DFT results

[DFT-r2SCAN] Fe2CoAl(001) surface [Immm], Fe termination above Fe: work function φ = 4.7 eV
[DFT-r2SCAN] SrAg2Ge2(001) surface [I4/mmm], Ge termination above Sr: work function φ = 4.6 eV
[DFT-r2SCAN] LaAl4(112) surface [I4/mmm], Al termination above LaAl2: work function φ = 4.0 eV
[DFT-r2SCAN] Y3Ag3Ga8(011) surface [Immm], Ga termination above YAg: work function φ = 3.7 eV
[DFT-r2SCAN] rock-salt HoSe(111) surface [Fm-3m], Ho termination above Se: work function φ = 3.8 eV
[DFT-r2SCAN] Ag3SeF2(011) surface [Immm], a half-occupied layer of Ag termination above F: work function φ = 5.5 eV
[DFT-r2SCAN] Ca4InGe4(001) surface [C2/c], In termination above Ca: work function φ = 2.9 eV
[DFT-r2SCAN] Mg13Al14(100) surface [Im-3m], 4 Mg termination above 4 Al: work function φ = 3.8 eV
[DFT-r2SCAN] GdCu4In(100) surface [F-43m], Gd termination above 2 Cu: work function φ = 2.8 eV
[DFT-r2SCAN] YMgCu4(110) surface [F-43m], a half-occupied layer of Cu termination above YMgCu2: work function φ = 4.1 eV
[DFT-r2SCAN] IrCuAl2 [Cmme], (001) surface, ending in Al over Ir: work function φ = 4.9 eV
[DFT-r2SCAN] cubic LaTiO3(210) surface [Pm-3m], LaO termination above TiO2: work function φ = 2.6 eV